Computed values

Within r2SCAN, tetragonal Mo2PtNi (I4/mmm) is found to have an electrical resistivity at 300 K of 22.3 μΩ cm.